Simulation summary

amorphous InGaZnO4 of low density (5.53 g/cm³), O atom (bonded to 1 In, 1 Ga and 1 Zn; 2.63 Å from the defect) at interstitial H (charge -1; as H on metal; nearest metals Ga at 1.5 Å, Ga at 2.5 Å, Zn at 2.8 Å, Ga at 3.3 Å and Ga at 3.4 Å)
functional: r²SCAN
remark: such values missed their lab check; a learned potential made the glass; usually not the lowest form at this charge; includes a lasting rearrangement of the glass
¹⁷O C_Q: 4.94 MHz
quadrupole asymmetry parameter η: 0.51